r2SCAN meta-GGA run on a-InGaZnO4 (low density, 4.75 g/cc), Zn atom (bonded to 4 O; 3.36 Å from the defect) at interstitial H (charge -1; as a hydroxyl; nearest metals Ga at 2.4 Å, Zn at 2.6 Å, In at 2.6 Å, Ga at 3.0 Å and Ga at 3.1 Å) (remark: not checked against measurements; a learned potential made the glass; metals trap two of the electrons, and in HSE06 such forms are almost never as stable as charge +1; includes a lasting rearrangement of the glass; without the cell's charged background, about 0.2 eV higher per unit of positive charge; with the core hole its sign may differ) finished: initial-state Zn 1s binding-energy shift (relative to its element's mean in the defect-free film) = -0.48 eV, initial-state Zn 1s binding-energy shift (relative to the same atom without the defect) = -0.10 eV